{"compound": "TiNiGe", "system": "(110) film, about 8 Å thick (on the ordered crystal's own axes), with Si for the outermost Ge", "method": "optB88-vdW", "electron affinity (EA) [eV]": 3.78}
{"compound": "Hf2ZrSe4Te2", "space_group": "Cm, No. 8", "system": "two-dimensional crystal, 1-layer-thick film", "method": "HSE06+D3", "electron affinity (EA) [eV]": 4.76}
{"compound": "La2YCu3O6", "space_group": "C2/m", "system": "(110) surface, 7.2 Å film", "method": "hybrid DFT (HSE06)", "electron affinity (EA) [eV]": 1.35}
{"compound": "strontium orthostannate(110) surface", "space_group": "Cmce, No. 64", "system": "5.2 Å thin film", "method": "r²SCAN+D3(BJ)", "electron affinity (EA) [eV]": 1.96}
{"compound": "Rb2KOCl(110) surface", "space_group": "Cmcm, No. 63", "system": "15.8 Å thin film", "method": "HSE12s", "electron affinity (EA) [eV]": 0.95}
{"compound": "MgHg4SeTe4(010) surface", "space_group": "Imm2, No. 44", "system": "9.1 Å thin film", "method": "N12-SX", "electron affinity (EA) [eV]": 3.99}
{"compound": "CdZnS2", "system": "(110)-oriented slab, ~10 Å thick ({21-30} of the parent hexagonal lattice), outermost S replaced by Se", "method": "hybrid DFT (HSE06)", "electron affinity (EA) [eV]": 3.77}
{"compound": "barium magnesium fluoride", "system": "(010)-oriented slab, approximately 7 Å thick, with Cl on the outermost F sites", "method": "DFT (r2SCAN)", "electron affinity (EA) [eV]": 2.89}
{"compound": "Ba3SnCl2", "space_group": "Immm", "system": "(001) surface, 13.7 Å film", "method": "HSE03", "remark": "doubtful: this k-mesh is coarse for a metal", "electron affinity (EA) [eV]": 1.33}
{"compound": "Cu2HfS3(100) surface", "space_group": "P2_1/m, No. 11", "system": "6.0 Å thin film", "method": "r²SCAN+D3(BJ)-ATM", "electron affinity (EA) [eV]": 4.07}
{"compound": "diamond cubic silicon(311) surface", "space_group": "Fd-3m, No. 227", "system": "16.4 Å film with H-terminated surfaces", "method": "DFT (PBEsol)", "electron affinity (EA) [eV]": 3.95}
{"compound": "Cu2CrSe4", "space_group": "I-42m", "system": "sheet, 1 layer", "method": "r²SCAN+rVV10", "electron affinity (EA) [eV]": 4.83}